According to MACE-MPA-0+D3(BJ) (machine-learned potential), Ba2SeS (space group P4/mmm) (+2.4% biaxial strain in the (001) plane) has a lowest zone-centre optic mode frequency (negative when imaginary) of 56.10 cm-1.

At the SevenNet-l3i5 (machine-learned potential) level, a sheet of TaO2 shows a lowest zone-centre optic mode frequency (negative when imaginary) of 248.4 cm-1.

At the SevenNet-0 (machine-learned potential) level, CuZnO2 (space group P3m1) shows a lowest zone-centre optic mode frequency (negative when imaginary) of 68.77 cm-1.

At the PET-OMat-S (machine-learned potential) level, Zn₃STe₂ (space group P3m1) shows a lowest zone-centre optic mode frequency (negative when imaginary) of 37.21 cm-1.

At the SevenNet-0 (machine-learned potential) level, the zinc tin telluride ZnSn₃Te₄ (space group Pm3̄m) shows a lowest zone-centre optic mode frequency (negative when imaginary) of -85.34 cm-1.

According to AM05, SrLa intermetallic (space group P6̄m2) has a lowest zone-centre optic mode frequency (negative when imaginary) of 54.20 cm-1.

According to MACE-MPA-0 (machine-learned potential), Ta₅Co₁₁ intermetallic (space group P4mm) has a lowest zone-centre optic mode frequency (negative when imaginary) of 59.58 cm-1.

According to GFN1-xTB (tight binding), B₄NP₃ (space group R3m) has a lowest zone-centre optic mode frequency (negative when imaginary) of 162.1 cm-1.